First-principles data

crystal & symmetry & case & method & remark & result \\
\hline
Ga$_{2}$BiSe & I4$_{1}$/amd, #141 & - & r²SCAN+rVV10 & - & net moment 0.0 μB per atom \\
CoPd8 & I4/mmm & (301) surface & DFT-r2SCAN & on (301), with the saddle 0.63 eV below the gas & barrier to splitting gaseous H2S in r2SCAN 0.00 eV \\
V$_{12}$O$_{29}$ & C2/m, #12 & - & r²SCAN+U & - & bulk modulus 81 GPa \\
CaCd$_{4}$O$_{5}$ & P-6m2, #187 & - & r²SCAN+rVV10 & - & calculated band gap 0.3 eV \\
Y$_{2}$Zr$_{3}$Ge$_{4}$(010) surface & Pnma, #62 & - & DFT (LDA) & - & work function 4.7 eV \\
CsGaP & Immm & - & DFT-HSE06 & - & calculated band gap 0.3 eV \\
CaGa$_{2}$B$_{2}$O$_{7}$(110) surface & Cmcm, #63 & - & DFT-r2SCAN & - & ionization potential 6.8 eV \\
Mg5Ag3 & I4/mcm & (101) surface & DFT-r2SCAN & - & surface energy 0.9 J/m² \\